DFT results

W, substitutional Cu atom
functional: r²SCAN
remark: the same calculation in PBEsol missed its lab check
isotropic elastic dipole (positive for lattice expansion): -6.1 eV

gallium arsenide (GaAs), Si substituting for As, most stable geometry for each charge state
functional: HSE06
triply degenerate eigenvalue of the elastic dipole tensor (q = -1, E$_{F}$ = E$_{v}$, > 0 for dilatation of the crystal): -0.3 eV

B2 NiAl (Pm-3m), Cd on Al's site
functional: RPBE
remark: not checked against measurements
isotropic elastic dipole (positive for lattice expansion): 6.6 eV

B2 RuAl (Pm$\bar{3}$m), Re substituting for Ru
functional: RPBE
remark: not checked against measurements
isotropic elastic dipole (positive for lattice expansion): 2.1 eV

Ta (Im-3m), In on Ta's site
functional: RPBE
remark: the same calculation in PBEsol missed its lab check
isotropic elastic dipole (positive for lattice expansion): 4.0 eV

magnesium oxide (MgO), interstitial B, in the energetically most favorable arrangement on its migration route
functional: PBEsol
remark: not checked against measurements
triply degenerate eigenvalue of the elastic dipole tensor (q = +3, E$_{F}$ = E$_{v}$, > 0 for dilatation of the crystal): 17.7 eV

3C-SiC (F-43m), Ta on Si's site, in its lowest form at each charge
functional: r²SCAN
remark: not checked against measurements
triply degenerate eigenvalue of the elastic dipole tensor (q = +1, E$_{F}$ = E$_{v}$, > 0 for dilatation of the crystal): 10.5 eV

Ni, substitutional Be atom
functional: PBEsol
remark: the same calculation in RPBE missed its lab check
isotropic elastic dipole (positive for lattice expansion): -3.8 eV

rock-salt TiC (Fm-3m), Sc on Ti's site
functional: PBEsol
remark: not checked against measurements
isotropic elastic dipole (positive for lattice expansion): 6.6 eV

titanium nitride (TiN), Hf substituting for Ti
functional: r²SCAN
remark: not checked against measurements
isotropic elastic dipole (positive for lattice expansion): 9.3 eV

diamond cubic Si (Fd-3m), interstitial Ga, in its lowest form at each charge
functional: r²SCAN
triply degenerate eigenvalue of the elastic dipole tensor (q = +1, E$_{F}$ = E$_{v}$, > 0 for dilatation of the crystal): 8.5 eV

C (Fd-3m), Re on C's site, in its lowest form at each charge
functional: DD-r2SCAN
triply degenerate eigenvalue of the elastic dipole tensor (q = -1, E$_{F}$ = E$_{v}$, > 0 for dilatation of the crystal): 43.2 eV